crystal  symmetry  functional  result
ordered Ta0.25Nb0.75P  C2  PBEsol  lowest ω_opt(Γ) (< 0 if imaginary) 141.0 cm-1
MoReTe4  P-6m2  r²SCAN+rVV10  net spin moment 0.16 μB/atom